Computed values

RuO4 adsorbed on amorphous SiO2 with 4.1 F per nm² (coverage 0.69 per nm², intact) was studied in ωB97M-V//r2SCAN+rVV10 (remark: not checked against measurements; one small patch, and a learned potential made the glass; the surface is metastable, as it has a lower form), where its adsorption energy (negative if bound) equals -0.50 eV. Within RPA+rSE@PBEsol//r2SCAN+rVV10, adsorption structure of Mo(CO)6 on bare, non-hydroxylated m-HfO2(-111) (molecularly adsorbed at 0.76 per nm²) (remark: not checked against measurements) is found to have an adsorption energy (negative if bound) of -1.33 eV. Within r2SCAN+rVV10, HCOOH adsorption on Si(100)-2×1 with a single H on each atom of every dimer (molecularly adsorbed at 0.85 per nm²) (remark: not checked against measurements; at best metastable, as a reacted form is lower in r2SCAN+rVV10) is found to have an adsorption energy (negative if bound) of -0.31 eV. Within r2SCAN+rVV10, 1,5-cyclooctadiene adsorbed on hydroxylated α-Al2O3(0001), with 15.3 bridging OH per nm² (molecularly adsorbed at 0.73 per nm²) (remark: not checked against measurements) is found to have an adsorption energy (negative if bound) of -0.76 eV.